DFT results

compound & symmetry & system & functional & remark & result \\
\hline
intermetallic Fe$_{12}$GaSn & P2/m & - & r²SCAN & - & average nearest-neighbor distance around Ga (CN = 14) 2.693 Å; average nearest-neighbor distance around Sn (CN = 14) 2.740 Å \\
GeHf$_{2}$Sb & R3m & Ga at the Sb position, 1-in-13 replacement & TM & doubtful: it includes the strain energy of another functional's geometry & energy of substitution 1.68 eV \\